Computed values

Formula & System & Theory & Average C–O bond length over 2 bonds to the defect C [Å] \\
\hline
monoclinic HfO2 & C-on-O substitution adjacent to a Mg-on-Hf substitution (C_O–Mg_Hf), charge +1, at a 3-fold site of O, C1 symmetry & PBEsol at r2SCAN's lattice & 1.422 \\